[DFT-PBEsol] Mo₂CrRuN₄ (space group P-3m1, no. 164): density of states within about 0.2 eV of the Fermi level = 0.679 states/eV per atom
[HISS] Nb2Sn3 (space group Cmce), (001) surface, 10.6 Å film: density of states within about 0.2 eV of the Fermi level = 0.425 states/eV per atom